Calculated properties

[DFT (r2SCAN)] Ba3RaPd2O6 (C2): mean distance from Ra to its 7 nearest neighbours = 2.821 Å, mean distance from Ba to its 7 nearest neighbours = 2.779 Å